Within DFT (r2SCAN), Zn substituting for Al (site 2 of 2) in Ga5Al3Sb8 [Pm] (1 in 6) is found to have a calculated largest gap near EF of 0.509 eV and a calculated energy gap between occupied and unoccupied states of 0.000 eV. Within DFT (r2SCAN), I substituting for S (site 1 of 3) in TaMoS3Se [Cm] (1 in 18) (remark: doubtful: it includes the strain energy of another functional's geometry) is found to have a substitution energy of 0.77 eV. The neutral Sb vacancy in Ca3SbBr3 [Pm-3m] (28-atom supercell) was studied in DFT-PBEsol, where its mean outward NN displacement Δr around the defect equals -0.030 Å and its largest displacement of a host atom equals 0.057 Å. SrYCuSTe2 [Cmcm] was studied in MVS, where its hole effective mass (harmonic mean over directions) equals 0.441 mₑ. A neutral Zn-on-Rh antisite defect (6-fold site) in SrRh2Zn2 [I4/mmm] (30-atom supercell) was studied in DFT (r2SCAN), where its electronic density of states near the Fermi level (within about 0.4 eV) equals 0.514 states/eV per atom. Within hybrid DFT (HSE06), chalcopyrite silver aluminum sulfide is found to have a calculated largest gap near EF of 3.193 eV and a calculated energy gap between occupied and unoccupied states of 3.193 eV. As measured, it has a band gap of 3.13 eV (chalcopyrite). Within DFT (r2SCAN), the neutral Ga vacancy (next to 2 Ga and 4 Zn) in Zn3Ga5 [R-3m] (32-atom supercell) is found to have a mean outward NN displacement Δr around the defect of -0.145 Å and a largest displacement of a host atom of 0.589 Å. Within DFT (LDA), KZn4P3 [R-3m] is found to have a calculated largest gap near EF of 0.364 eV and a calculated energy gap between occupied and unoccupied states of 0.364 eV. Within PET-OMAD-S (machine-learned potential), Ti5SeS3 [Cm] is found to have a polycrystalline shear modulus in the Voigt-Reuss-Hill approximation of 55.67 GPa, a Young's modulus (Voigt–Reuss–Hill average) of 139.8 GPa, a highest zone-center phonon frequency of the computed cell of 383.9 cm⁻¹, an E_mix (ref. Ti5Se4 and Ti5S4, both I4/m) of 1.912 meV per atom, a Poisson's ratio νH in the Hill approximation of 0.255 and a longitudinal sound velocity vl (polycrystalline) of 6.013 km s⁻¹. A substitutional Cd impurity at the Ga site (site 2 of 3) in In4Ga3AlSb8 [Cm] (1 of 6 replaced) was studied in DFT-PBEsol (remark: doubtful: it relaxed to a cell whose proportions differ from the given one's by over 8%), where its calculated energy gap between occupied and unoccupied states equals 0.000 eV. Within PET-MAD-S 1.6 (machine-learned potential), Ga12Al4AsN13P2 [P3m1] (middle pair) is found to have a pair interaction energy E_int (negative values indicate attraction) of -1.986 eV. A neutral Pt-on-As antisite defect in PtSbAs [P213] (pure-element reservoirs, 48-atom supercell) was studied in OFR2 (remark: doubtful: it includes the strain energy of another functional's geometry), where its formation enthalpy equals 1.74 eV. CoAu5 [P4/mmm] was studied in SevenNet-l3i5 (machine-learned potential), where its bulk modulus equals 161 GPa. Within WC, a (11-20)-oriented film of BaCu2Al (thickness ≈ 13 Å, indices referred to the ordered cell, Sr substituted for the outermost Ba) is found to have a work function φ of 3.11 eV. Within r2SCAN+SOC, Ti2W [I4/mmm] is found to have an electronic density of states near the Fermi level (within about 0.2 eV) of 1.599 states/eV per atom and an average Fermi velocity of 2.602 10⁵ m/s. The (100) surface of Ag3CuIn [Pnma] (10.5 Å film) was studied in DFT-PBEsol, where its specific surface energy equals 1.20 J/m2. the (11-20) Cr2ZnC surface [R-3m] (film thickness 5.6 Å) was studied in DFT-PBEsol, where its specific surface energy equals 2.79 J/m2. the (11-20) AgCu3Ni2Sn2 surface [R-3m] (film thickness 6.4 Å) was studied in hybrid DFT (HSE06) (remark: doubtful), where its electronic density of states near the Fermi level (within about 0.2 eV) equals 0.285 states/eV per atom. Within DFT (LDA), a neutral Pd interstitial in BaPd4B [Pnma] (pure-element reservoirs, 24-atom supercell) (remark: doubtful: it includes the strain energy of another functional's geometry) is found to have a formation enthalpy of 2.17 eV. Within TM, CuInSeS [Cc] (remark: doubtful: it includes the strain energy of another functional's geometry) is found to have an E_mix (ref. CuInSe2 and CuInS2, both I-42d) of 0.806 meV per atom. the (110) TaNbCrFe surface [P4mm] (film thickness 8.6 Å) was studied in DFT (r2SCAN), where its nearest-neighbor distance averaged over all atoms equals 2.596 Å, its z_max − z_min of the slab's atomic positions equals 6.685 Å and its shortest interatomic distance equals 2.550 Å. Within DFT (LDA), Ti4CP2N [P-3m1] is found to have a calculated band gap Eg of 0.00 eV. Within DFT (r2SCAN), a substitutional Fe impurity at the Ni site in La2NiRuO6 [P21/c] (1 of 4 replaced) is found to have a substitution energy of -0.77 eV. Within DFT-PBEsol, the (110) HfPdCuGa surface [F-43m] (film thickness 6.6 Å) is found to have an electronic density of states near the Fermi level (within about 0.2 eV) of 0.604 states/eV per atom. Within hybrid DFT (HSE06), a neutral Zn vacancy (site 3 of 3) in Sr2Zn4AlGe3 [P-4m2] (30-atom cell) (remark: doubtful) is found to have an electronic density of states near the Fermi level (within about 0.4 eV) of 0.224 states/eV per atom. Within DFT (r2SCAN), a substitutional Ag impurity at the Si site in tribarium silicate [I4/mcm] (1 of 4 replaced) is found to have a total magnetization of the cell of 1 μ_B and a largest local spin magnetic moment μ_spin of 0.239 μ_B. the (111) Rb2OsF6 surface [Fm-3m] (film thickness 14.9 Å) was studied in r2SCAN+D3(BJ)-ATM (remark: doubtful: the run may have ended in a false, metastable or unconverged electronic or spin state), where its work function φ equals 3.91 eV. Within hybrid DFT (HSE06), Sc3In7 [P-1] is found to have an electronic density of states near the Fermi level (within about 0.4 eV) of 0.425 states/eV per atom. Within PET-OMAD-S (machine-learned potential), PtAgBi2 [P-3m1] is found to have a formation energy per atom of -0.14 eV per atom. Within DFT-PBEsol, the (11-20) Fe3Co2Ni surface [P3m1] (film thickness 4.9 Å) (remark: not the ground state) is found to have a work function φ of 4.30 eV. Zn substituting for In in Mg7In [C2/m] (1 in 4) was studied in DFT-PBEsol, where its electronic density of states near the Fermi level (within about 0.4 eV) equals 0.420 states/eV per atom. Within BEEF-vdW, a substitutional Mn impurity at the Fe site (site 1 of 3) in Fe3Co5Ni2 [Cm] (1 of 9 replaced) is found to have an electronic density of states near the Fermi level (within about 0.4 eV) of 1.204 states/eV per atom, a spin polarization near EF of -36.60 %, a total magnetization of the cell of 49.14 μ_B and a largest local spin magnetic moment μ_spin of 2.460 μ_B.